DFT results

PBEsol+DMFT at 600 K with a fixed double counting, paramagnetic run on TmCoGa3 (Pnma) (remark: 4f levels left out; 4f moments left out) finished: band gap of the paramagnetic state from DMFT = 0.0 eV, ratio of the DMFT effective mass to the band mass = 1.20, DMFT electronic specific heat coefficient per formula unit = 5.9 mJ/(mol K²), largest instantaneous local magnetic moment along one axis from DMFT = 1.38 Bohr magnetons, maximum persistent local magnetic moment along one axis in the paramagnetic state (DMFT) = 0.10 Bohr magnetons
r2SCAN+rVV10 run on SrCaMgP₂ (No. 36) finished: theoretical density = 2.89 g cm⁻³, decomposition energy (negative if stable) = -20 meV per atom, E_coh per atom = 3.89 eV/atom
DFT (PBEsol) run on Ti₂NbSi (No. 86), (100) surface finished: WF = 3.9 eV
r2SCAN meta-GGA run on LiTl2GaF6 (Fm-3m), (111) surface (remark: may be polar) finished: surface formation energy = 0.5 J/m2